Co at the Σ13 (510) symmetric tilt grain boundary about [001] in fcc Cu, one solute atom per 0.98 nm² by PBEsol (remark: only its sign in r2SCAN was checked against measurements) → Rice-Wang change in cleavage work per impurity atom (negative when embrittling), impurity at its minimum-energy site on either cleaved surface -0.24 eV
interstitial N at the coincidence interface of C54 TiSi2(001) with Ta-terminated WC-type TaN(0001), one solute atom per 1.38 nm², matched at 7:19 surface cells, rotated by 4.2°, TaN strained by -1.2% and -1.8%, with a the shortest axis and c the longest by RPBE (remark: the same calculation in r2SCAN missed its lab check; an idealized interface, with no sites tried inside the TaN; the conductor would break within itself first) → Rice-Wang change in work of separation per solute atom, solute on the TiSi2 fracture surface (negative if embrittling) -0.20 eV
P at the coincidence interface of Ru(0001) with Si-terminated 3C-SiC(111), one solute atom per 0.76 nm², matched at 4:3 surface cells, rotated by 30°, SiC strained by 1.4% and 1.4% by PBEsol (remark: the same calculation in r2SCAN missed its lab check; an idealized interface, with no sites tried inside the SiC) → Rice-Wang change in work of separation per solute atom, solute on the Ru fracture surface (negative if embrittling) -1.65 eV
Cl substitution for Mo at the (112)[1-10] symmetric tilt GB in C11b-type MoSi2, one solute atom per 0.82 nm² by RPBE (remark: not checked against measurements) → free-surface minus interface segregation energy per solute atom (Rice-Wang, negative = embrittling), with the solute at its as-cleaved surface site -4.66 eV